Computed values

r2SCAN+rVV10 gives MnGa2TeSe3 (P1) a net magnetic moment μ of 0.0 Bohr magnetons per atom.
r2SCAN+U gives La2MoO5 (I4/m) a net magnetic moment μ of 0.0 Bohr magnetons per atom.